We ran r2SCAN on YSc$_{4}$S$_{4}$ (C2/m, monoclinic) and found that its interband ε2 (3 eV) is 3.7 and its interband ε2 (5 eV) is 4.0.
We ran r2SCAN on Mo2Rh3Ir3 (Pm) and found that its interband ε2 (0.5 eV) is 73, its interband ε2 (0.75 eV) is 65, its interband ε2 (1 eV) is 46, its interband ε2 (1.25 eV) is 42, its interband ε2 (1.5 eV) is 45 and its interband ε2 (2 eV) is 49.
When La2IrCu (P4/mmm) is calculated with r2SCAN, the interband ε2 (3 eV) is 12 and the interband ε2 (5 eV) is 10.
We ran r2SCAN on Ta2CAs (P63/mmc) and found that its interband ε2 (0.5 eV) is 13, its interband ε2 (0.75 eV) is 20, its interband ε2 (1 eV) is 30, its interband ε2 (1.25 eV) is 36, its interband ε2 (1.5 eV) is 27 and its interband ε2 (2 eV) is 22.